First-principles data

- elementary step HI* → H* + I* over the silicon-terminated (112) facet of tetragonal WSi$_{2}$ with oxygen preadsorbed at 14.5 atoms nm⁻², lateral cell area: 1.24 nm²: rev-vdW-DF2 (remark: the layer has a lower arrangement that the search missed; the barrier may be too high, as the path starts above the reactants' lowest state; the surface itself rearranges; the layer rearranges into a higher form than its reference, and a lower one may exist; may include a further rebuilding of the surface) iodine-hydrogen distance in the activated complex (bond being broken) 1.80 Å, imaginary frequency of the transition state (magnitude, rigid slab) 358 cm^-1, total net Bader charge of the adsorbed species in the TS geometry -0.04 e, ZPE correction to the forward barrier -0.08 eV